formula	symmetry	theory	result
CaAgAu	Imm2	r²SCAN	nearest neighbours (Ag–Au) 2.72 Å; nearest neighbours (Ca–Au) 3.18 Å; nearest neighbours (Ca–Ag) 3.20 Å
Sr2MgAg3	Fmmm, orthorhombic	r²SCAN	absorption of a small sphere in water (400 to 700 nm) 34 μm²/μm³; absorption of a small sphere in water (700 to 1350 nm) 7.1 μm²/μm³